Computed values

| crystal | symmetry | experiment | method | refractive index | birefringence |
|---|---|---|---|---|---|
| orthorhombic ordered Hf0.5Ti0.5O2 | Pnc2, orthorhombic | Hf0.5Ti0.5O2 (orthorhombic, Pbcn): refractive index 2.2 (film, at 550 nm, annealed, XPS Hf:Ti 0.38:0.62) | r2SCAN, of the electrons alone, at long wavelengths | 2.296 | 0.158 |